First-principles data

HSE06 run on CaAl2Si2O8 in P-3 finished: calculated bandgap energy = 6.83 eV
MS1 run on NaRuF6 in R-3, -1% (0001) biaxial strain finished: calculated bandgap energy = 1.94 eV